Computed values

1. hexagonal gallium(III) nitride, substitutional erbium impurity at the gallium site, neutral, defect concentration 1 × 10²⁰ cm⁻³: PBEsol (partly with r2SCAN force constants) + T-matrix and Boltzmann transport (remark: the same calculation in r2SCAN missed its lab check; from a small supercell, whose images affect the defect strongly) lattice thermal conductivity perpendicular to the c axis at 300 K 96.0 W m⁻¹ K⁻¹, lattice thermal conductivity along the c axis at 300 K 92.0 W m⁻¹ K⁻¹
2. w-aluminium nitride, substitutional ruthenium impurity at the aluminum site, charge state +1, free-carrier scattering neglected, defect concentration 1 × 10²⁰ cm⁻³, directionally averaged: r2SCAN + T-matrix and Boltzmann transport (remark: this method missed its lab check on dopants that give free carriers) LTC at 300 K with the defect modelled solely by its mass difference ΔM 153 W m⁻¹ K⁻¹
3. wurtzite zinc(II) oxide, substitutional yttrium impurity at the zinc site, charge state +1, free-carrier scattering neglected, defect concentration 1 × 10²⁰ cm⁻³, directionally averaged: HSE06 (partly with r2SCAN force constants) + T-matrix and Boltzmann transport (remark: the same calculation in r2SCAN missed its lab check on dopants that give free carriers; the defect's scattering is probably a little low) lattice thermal conductivity at 300 K with defect scattering from force-constant changes only 38.0 W m⁻¹ K⁻¹
4. zinc-blende aluminium phosphide, silicon interstitial, charge state +2, free-carrier scattering neglected, defect concentration 1 × 10²⁰ cm⁻³: PBEsol (partly with r2SCAN force constants) + T-matrix and Boltzmann transport (remark: the same calculation in r2SCAN missed its lab check on dopants that give free carriers; the defect's scattering is probably a little low) lattice thermal conductivity κ_L at 300 K with the defect modeled as a massless force-constant perturbation 36.1 W m⁻¹ K⁻¹
5. 3C-carborundum (space group F-43m, #216), substitutional antimony impurity at the silicon site, charge state +1, free-carrier scattering neglected, defect concentration 1 × 10²⁰ cm⁻³: HSE06 (partly with r2SCAN force constants) + T-matrix and Boltzmann transport (remark: the same calculation in r2SCAN missed its lab check on dopants that give free carriers; the defect's scattering is probably a little low; may not be converged in the phonon mesh; from a small supercell, whose images affect the defect strongly) lattice thermal conductivity at 300 K with defect scattering from force-constant changes only 444 W m⁻¹ K⁻¹
6. cubic boron monophosphide, substitutional tantalum impurity at the boron site, charge q = 0, 2S = 2: r2SCAN + T-matrix and Boltzmann transport (remark: this method missed its lab check; leaves out scattering by the defect's spin or reorientation; rough, as it's largely extrapolated to long waves) lattice thermal conductivity at 300 K for a defect concentration of 1 × 10²¹ cm⁻³ 25.1 W m⁻¹ K⁻¹
7. IGZO (space group R3m, #160), substitutional boron impurity at the gallium site, ordered structure, neutral charge state, defect concentration 1×10²⁰ cm⁻³: HSE06 (partly with r2SCAN force constants) + T-matrix and Boltzmann transport (remark: the same calculation in r2SCAN missed its lab check; the real, disordered material conducts heat much less well) lattice thermal conductivity perpendicular to the c axis at 300 K 22.8 W m⁻¹ K⁻¹, lattice thermal conductivity along the c axis at 300 K 17.6 W m⁻¹ K⁻¹
8. zinc-blende gallium(III) arsenide, substitutional boron impurity at the arsenic site, charge state -2, free-carrier scattering neglected, defect concentration 1 × 10²⁰ cm⁻³: r2SCAN + T-matrix and Boltzmann transport (remark: this method missed its lab check on dopants that give free carriers; the defect's scattering is probably a little low) 300 K lattice thermal conductivity with phonon MFPs boundary-limited to 20 nm 5.75 W m⁻¹ K⁻¹, 300 K lattice thermal conductivity with phonon MFPs boundary-limited to 100 nm 12.0 W m⁻¹ K⁻¹, 300 K lattice thermal conductivity with phonon MFPs boundary-limited to 1000 nm 22.2 W m⁻¹ K⁻¹
9. MgO (space group Fm-3m), Ba on Mg's site, neutral, 1e20 defects/cm³: HSE06 (partly with r2SCAN force constants) + T-matrix and Boltzmann transport (remark: the same calculation in r2SCAN missed its lab check) 300 K lattice thermal conductivity with phonon MFPs boundary-limited to 20 nm 15.0 W m⁻¹ K⁻¹, 300 K lattice thermal conductivity with phonon MFPs boundary-limited to 100 nm 21.7 W m⁻¹ K⁻¹, 300 K lattice thermal conductivity with phonon MFPs boundary-limited to 1000 nm 27.5 W m⁻¹ K⁻¹
10. alpha-Al2O3 (space group R-3c), Mn on Al's site, charge +1, 3 unpaired electrons, no free-carrier scattering, 1e20 defects/cm³, averaged over directions: r2SCAN + T-matrix and Boltzmann transport (remark: this method missed its lab check on dopants that give free carriers; the defect's scattering is probably a little low; leaves out scattering by the defect's spin or reorientation) lattice thermal conductivity at 300 K with defect scattering from force-constant changes only 38.0 W m⁻¹ K⁻¹
11. zinc-blende aluminium arsenide, substitutional tungsten impurity at the aluminum site, q = +1, S = 2/2, without phonon–carrier scattering, n_def = 1×10²⁰ cm⁻³: r2SCAN + T-matrix and Boltzmann transport (remark: this method missed its lab check on dopants that give free carriers; leaves out scattering by the defect's spin or reorientation) LTC at 300 K with the defect modelled solely by its mass difference ΔM 32.7 W m⁻¹ K⁻¹
12. cubic diamond (carbon), substitutional niobium, defect charge +1, Nb in a relaxed off-site position, scattering by free carriers excluded, 1e20 defects per cm³: r2SCAN + T-matrix and Boltzmann transport (remark: this method missed its lab check on dopants that give free carriers) 300 K lattice thermal conductivity with phonon MFPs boundary-limited to 20 nm 57.0 W m⁻¹ K⁻¹, 300 K lattice thermal conductivity with phonon MFPs boundary-limited to 100 nm 135 W m⁻¹ K⁻¹, 300 K lattice thermal conductivity with phonon MFPs boundary-limited to 1000 nm 229 W m⁻¹ K⁻¹
13. monoclinic HfO2 (space group P21/c), P on Hf's site, charge -1, P relaxed off the site, no free-carrier scattering, averaged over directions: r2SCAN + T-matrix and Boltzmann transport (remark: this method missed its lab check on dopants that give free carriers; the defect's scattering is probably a little low; the host's anharmonic force constants fit less well than usual) lattice thermal conductivity (LTC) with 1 × 10^17 defects/cm^3 at T = 300 K 13.0 W m⁻¹ K⁻¹, phononic thermal conductivity at 300 K with 1 × 10¹⁸ defects per cubic centimeter 13.0 W m⁻¹ K⁻¹, κ_lat(300 K) at a defect concentration of 1×10¹⁹ cm⁻³ 12.8 W m⁻¹ K⁻¹, lattice thermal conductivity κ_L (300 K, 1e20 defects/cm³) 10.9 W m⁻¹ K⁻¹, lattice thermal conductivity at 300 K for a defect concentration of 1 × 10²¹ cm⁻³ 6.08 W m⁻¹ K⁻¹
14. beta-Si3N4 (space group P63/m), Sn on Si's site, neutral, averaged over directions: r2SCAN + T-matrix and Boltzmann transport (remark: this method missed its lab check; may not be converged in the phonon mesh; rough, as it's largely extrapolated to long waves; this method makes the pure crystal's conductivity far too high) lattice thermal conductivity at 300 K for a defect concentration of 1 × 10²¹ cm⁻³ 23.6 W m⁻¹ K⁻¹
15. wurtzite BeO (space group P63mc), In on Be's site, charge -1, no free-carrier scattering, 1e20 defects/cm³, averaged over directions: PBEsol (partly with r2SCAN force constants) + T-matrix and Boltzmann transport (remark: the same calculation in r2SCAN missed its lab check on dopants that give free carriers; from a small supercell, whose images affect the defect strongly) LTC at 300 K with the defect modelled solely by its mass difference ΔM 185 W m⁻¹ K⁻¹
16. c-indium sesquioxide, substitutional chromium impurity at the indium site, C2-symmetric In site, charge +1, 2 unpaired electrons, no free-carrier scattering, 1e20 defects/cm³: HSE06 (partly with r2SCAN force constants) + T-matrix and Boltzmann transport (remark: the same calculation in r2SCAN missed its lab check on dopants that give free carriers; leaves out scattering by the defect's spin or reorientation) LTC at 300 K with the defect modelled solely by its mass difference ΔM 12.5 W m⁻¹ K⁻¹